{"formula": "Cu(100) (Fm-3m) on LaAlO3(100) (Pm-3m)", "xc": "r2SCAN+rVV10", "shortest distance across [Å]": 2.12, "interface dipole [eV]": 1.62}
{"formula": "Au(100) (Fm-3m) on Ba2SnO4(001) (I4/mmm)", "xc": "r2SCAN+rVV10", "shortest distance across [Å]": 2.65, "interface dipole [eV]": 2.35}
{"formula": "PbSe(111) (Fm-3m) on WS2(0001) (P63/mmc)", "xc": "r2SCAN+rVV10", "work of separation [J/m²]": 0.262, "shortest distance across [Å]": 3.26, "interface dipole [eV]": -0.436}
{"formula": "GaSb/In0.75Ga0.25As0.4375Sb0.5625 heterojunction, pseudomorphic on GaSb(001)", "xc": "HSE06 + SOC", "electron barrier from the first layer into the second [eV]": -0.568, "hole barrier from the first layer into the second [eV]": 0.101, "calculated first layer's gap [eV]": 0.589, "calculated second layer's gap [eV]": 0.123}
{"formula": "Fm-3m Pd(111) on R-3m Ba3P2O8(0001), fit 2", "xc": "r2SCAN+rVV10 with HSE06 band edges", "remark": "this method failed a lab check: a barrier's change between two metals on one substrate", "electron barrier [eV]": 5.35, "hole barrier [eV]": 1.71}
{"formula": "NiMnSb(110) (F-43m) on CdCN2(01-12) (R-3m)", "xc": "r2SCAN+rVV10", "shortest distance across [Å]": 2.07, "interface dipole [eV]": 0.758}
{"formula": "C2/m ZnV2O6(001) on I41/a BaAu2O4(110), fit 2", "xc": "r2SCAN+rVV10", "work of separation [J/m²]": 0.845, "shortest distance across [Å]": 1.70, "interface dipole [eV]": 0.191}
{"formula": "P6422 TaSi2(0001) on I4/mcm CuAl2(110)", "xc": "r2SCAN+rVV10", "work of separation [J/m²]": 3.50, "shortest distance across [Å]": 2.46, "contact potential [eV]": -0.124}
{"formula": "Mo3Si(111) (Pm-3n) on InN(10-10) (P63mc)", "xc": "r2SCAN+rVV10", "shortest distance across [Å]": 1.92, "interface dipole [eV]": -0.193}
{"formula": "β-Al0.5In0.25Ga1.25O3/β-Al0.75Ga1.25O3 heterojunction, pseudomorphic on β-Ga2O3(001)", "xc": "a dielectric-dependent hybrid + SOC", "electron barrier from the first layer into the second [eV]": 0.452, "calculated first layer's gap [eV]": 5.16, "calculated second layer's gap [eV]": 5.71}
{"formula": "V2O5(001) (P21/m)/Ge2Sb2Te5(0001) (P-3m1) heterojunction", "xc": "r2SCAN+rVV10 with HSE06 band edges", "valence offset (film less substrate) [eV]": -2.55, "conduction offset (film less substrate) [eV]": -0.0498}
{"formula": "NiSi2(110) (Fm-3m) on BP(110) (F-43m)", "xc": "r2SCAN+rVV10", "remark": "this method failed a lab check: work of separation", "work of separation [J/m²]": 2.39}